Simulation summary

Formula; Symmetry; System; Method; Surface energy per unit area [J m⁻²]
Heusler Co₂MnSi (100) surface; #225; -; r²SCAN; 2.63
Cu₃AsTe₄ (203) surface; #8; -; r²SCAN+rVV10; 0.33
manganese(II) titanate-II (01-15) surface; -; -; r²SCAN+U; 1.26
Fe2CoGe; F-43m; (111) surface; r²SCAN; 2.04